Computed values

- MgAg2GeSe4 (space group I-4): r2SCAN+D3(BJ)-ATM formation enthalpy -0.5 eV/atom
- GaB2NSb2 (space group P3m1): PET-OMAD-S (machine-learned potential) formation enthalpy 0.1 eV/atom
- Ti2VC3 (space group Immm): PET-OMat-S (machine-learned potential) formation enthalpy -0.8 eV/atom
- Sr4MgSe5 (space group R-3m): PET-OMAD-S (machine-learned potential) formation enthalpy -1.9 eV/atom
- Mg2SeTe (space group R3m): r²SCAN formation enthalpy -1.2 eV/atom
- CaAg2Se2 (space group P-3m1): PBEsol+D3(BJ) formation enthalpy -0.9 eV/atom
- HfNbV4 (space group F-43m): MACE-MPA-0 (machine-learned potential) formation enthalpy 0.0 eV/atom
- NbVS5 (space group Pnma): r²SCAN formation enthalpy -0.7 eV/atom
- Mo3TiV2C6 (space group P3m1): optPBE-vdW formation enthalpy -0.3 eV/atom
- Nb3CoAl3Ge2 (space group P-62m): LDA formation enthalpy -0.5 eV/atom
- InGa5Bi6 (space group P3m1): GGA-PBEsol formation enthalpy 0.1 eV/atom
- ZnPd2Cu (space group Fm-3m): RPA@r2SCAN formation enthalpy -0.5 eV/atom
- MoFeCoSi (space group F-43m): HSE06 formation enthalpy 0.0 eV/atom
- Mg6SeTe5 (space group R3): GGA-PBEsol formation enthalpy -0.9 eV/atom
- Sc3Ni2Zn (space group P4/mmm): PET-OMat-S (machine-learned potential) formation enthalpy -0.5 eV/atom
- Hg6BeS2Se5 (space group R3m): vdW-DF2 formation enthalpy -0.1 eV/atom
- TaNbN2 (space group Amm2): r²SCAN formation enthalpy -1.3 eV/atom
- Sn3Ge5 (space group Pmm2): HSE06 formation enthalpy 0.1 eV/atom
- Cr2AlB (space group P63/mmc): LDA formation enthalpy -0.1 eV/atom
- Cu3Au-type PtNi3: RPA@PBEsol (remark: doubtful: it includes the strain energy of another functional's geometry) formation enthalpy -0.1 eV/atom
- Ba6Bi3IBr2 (space group C2/m): SevenNet-l3i5 (machine-learned potential) formation enthalpy -1.4 eV/atom
- Mo3Cu (space group Cmmm): r2SCAN+rVV10 formation enthalpy 0.2 eV/atom
- Cu6AlGe (space group P-6m2): r2SCAN+SOC formation enthalpy -0.1 eV/atom
- TaAlF6 (space group Fm-3m): SevenNet-l3i5 (machine-learned potential) formation enthalpy -2.8 eV/atom